Calculated properties

Task: estimate the r2SCAN ΔSCF on HSE06 geometries result for an O atom (bonded to 2 Si at 1.60 Å with an angle of 134°; 3.0 Å from the defect's centre; 5.2 Å into the amorphous SiO2 from the interface) at interstitial H (charge -1; 6.0 Å into the amorphous SiO2 from the interface) in a stack of SiO<sub>2</sub>/Si(111) (remark: atoms' shifts narrowly missed their lab check; one small model of the interface).
Answer: core-level O 1s binding-energy shift (relative to the same atom without the defect) -0.73 eV

Q: What does r2SCAN ΔSCF give for an O atom (neighbours Zn at 1.99 Å (which has 4 O), In at 2.15 Å (4 O), In at 2.18 Å (5 O), In at 2.34 Å (6 O); 1.94 Å from the defect) at an O vacancy (charge +2; the missing O was bonded to 2 In and 2 Zn; nearest metals Zn at 2.0 Å, In at 2.2 Å, In at 2.5 Å, Zn at 2.6 Å and Ga at 3.1 Å) in amorphous InGaZnO4 (remark: not checked against measurements; a learned potential made the glass; includes a lasting rearrangement of the glass; without the cell's charged background, about 0.2 eV higher per unit of positive charge)?
A: The core-level O 1s binding-energy shift (relative to its element's mean in the defect-free film) is 0.32 eV.

Task: estimate the PBEsol ΔSCF on HSE06 geometries result for an O atom (bonded to 3 Al at 1.73 to 2.00 Å; 4.0 Å from the defect's centre; 2.6 Å into the amorphous Al2O3 from the interface) at interstitial H (charge -1; 0.3 Å into the amorphous ZrO2 from the interface) in a stack of amorphous ZrO<sub>2</sub> film on amorphous Al<sub>2</sub>O<sub>3</sub> (remark: atoms' shifts narrowly missed their lab check; one small model of the interface).
Answer: core-level O 1s binding-energy shift (relative to the same atom without the defect) -0.20 eV, initial-state part of the O 1s shift (relative to the same atom without the defect) -0.19 eV and final-state (screening) part of the O 1s shift (relative to the same atom without the defect) -0.01 eV

Task: estimate the LAK ΔSCF on r2SCAN geometries result for an O atom (neighbours Zn at 1.90 Å (which has 3 O), Zn at 1.98 Å (4 O), Zn at 1.98 Å (4 O), Zn at 2.07 Å (4 O); 2.48 Å from the defect) at an O vacancy holding one H (charge +1; as H on metal; the missing O was bonded to 1 In, 1 Ga and 2 Zn; nearest metals Ga at 1.7 Å, Zn at 2.1 Å, Zn at 2.3 Å, In at 2.8 Å and Ga at 3.5 Å) in a-InGaZnO (In:Ga:Zn = 1:3:2) (remark: not checked against measurements; a learned potential made the glass; without the cell's charged background, about 0.2 eV higher per unit of positive charge).
Answer: core-level O 1s binding-energy shift (relative to its element's mean in the defect-free film) -0.25 eV

Task: estimate the r2SCAN ΔSCF on HSE06 geometries result for an O atom (bonded to 2 Hf at 1.92 to 1.94 Å with an angle of 152°; 1.1 Å into the amorphous HfO2 from the interface) in a stack of amorphous HfO<sub>2</sub> film on amorphous SiO<sub>2</sub> (remark: atoms' shifts narrowly missed their lab check; one small model of the interface).
Answer: core-level O 1s binding-energy shift (relative to the mean line inside the amorphous HfO2) -0.51 eV

Task: estimate the LAK ΔSCF on r2SCAN geometries result for an O atom (neighbours Ga at 1.87 Å (which has 4 O), Zn at 2.01 Å (4 O), In at 2.09 Å (5 O); 2.37 Å from the defect) at an O vacancy (charge +2; the missing O was bonded to 2 In and 1 Zn; nearest metals Zn at 2.1 Å, In at 2.4 Å, In at 2.4 Å, Zn at 3.0 Å and In at 3.3 Å) in a-InGaZnO (In:Ga:Zn = 5:1:6) (remark: not checked against measurements; a learned potential made the glass; includes a lasting rearrangement of the glass; without the cell's charged background, about 0.2 eV higher per unit of positive charge).
Answer: core-level O 1s binding-energy shift (relative to its element's mean in the defect-free film) 0.53 eV

Task: estimate the r2SCAN ΔSCF on r2SCAN+rVV10 geometries result for an O atom (in a molecule with no bond to the surface; bonded to C and Si; one of 4 alike) of intact adsorbed Si(OEt)4 on amorphous SiO2 with 4.1 OH per nm² (coverage 0.69 per nm²) (remark: not checked against measurements; one small patch, and a learned potential made the glass; the surface is metastable, as it has a lower form).
Answer: core-level O 1s binding-energy shift (relative to O bonded to C and Si in gaseous Si(OEt)4) 0.36 eV, initial-state part of the O 1s shift (relative to O bonded to C and Si in gaseous Si(OEt)4) 0.95 eV and final-state (screening) part of the O 1s shift (relative to O bonded to C and Si in gaseous Si(OEt)4) -0.59 eV

Q: What does r2SCAN ΔSCF give for an O atom (neighbours In at 2.14 Å (which has 6 O), In at 2.17 Å (6 O), In at 2.21 Å (5 O), In at 2.22 Å (5 O); 3.46 Å from the defect) at an O vacancy holding one H (charge +1; as H on metal; the missing O was bonded to 4 In; nearest metals In at 2.2 Å, In at 2.3 Å, In at 2.4 Å, In at 2.5 Å and In at 3.7 Å) in amorphous In-Ga mixed oxide with a molar In-to-Ga ratio of 1:1 (remark: not checked against measurements; a learned potential made the glass; without the cell's charged background, about 0.2 eV higher per unit of positive charge)?
A: The core-level O 1s binding-energy shift (relative to its element's mean in the defect-free film) is 0.15 eV.

Task: estimate the HSE06 ΔSCF on r2SCAN geometries result for an O atom (neighbours Ga at 1.80 Å (which has 4 O), Ga at 1.89 Å (5 O), Ga at 1.94 Å (3 O); 3.1 Å from the defect) at an O vacancy holding one H (charge -1; as H on metal; the missing O was bonded to 2 Ga and 2 Zn; nearest metals Ga at 1.5 Å, Ga at 1.6 Å, Zn at 1.9 Å, Zn at 2.4 Å and Zn at 2.9 Å) in amorphous Ga-Zn oxide (Ga:Zn = 1:1) (remark: not checked against measurements; a learned potential made the glass; metals trap two of the electrons, and in HSE06 such forms are almost never as stable as charge +1; without the cell's charged background, about 0.2 eV higher per unit of positive charge).
Answer: core-level O 1s binding-energy shift (relative to its element's mean in the defect-free film) -0.70 eV

Q: What does r2SCAN ΔSCF give for a nearest-neighbor S<sub>O</sub>–O<sub>i</sub> pair in β-gallium oxide in C2/m (charge 0, on the O site with 3 Ga at 1.84 to 1.94 Å, atom: O with 1 S at 1.55 Å and 2 Ga at 1.97 Å, part of the defect) (remark: such values missed their lab check)?
A: The core-level O 1s binding-energy shift (relative to the mean over O's sites in the perfect crystal) is 0.67 eV, the initial-state part of the O 1s shift (relative to the mean over O's sites in the perfect crystal) is 0.28 eV and the final-state (screening) part of the O 1s shift (relative to the mean over O's sites in the perfect crystal) is 0.39 eV.

Q: What does HSE06 ΔSCF on r2SCAN geometries give for the point defect P<sub>In</sub> in cubic indium oxide (charge +2, on the In site with 6 O at 2.13 to 2.23 Å, atom: O with 1 P at 1.59 Å and 3 In at 2.37 to 2.44 Å, 1.6 Å from the defect) (remark: such values missed their lab check)?
A: The core-level O 1s binding-energy shift (relative to the perfect crystal) is 2.31 eV.

Task: estimate the PBEsol ΔSCF on r2SCAN geometries result for a vacancy of O in Si2N2O in Cmc21 (charge -2, atom: O with 2 Si at 1.63 to 1.67 Å, 3.6 Å from the defect) (remark: such values missed their lab check; less sure, as charge may have moved towards the hole).
Answer: core-level O 1s binding-energy shift (relative to the perfect crystal) -1.97 eV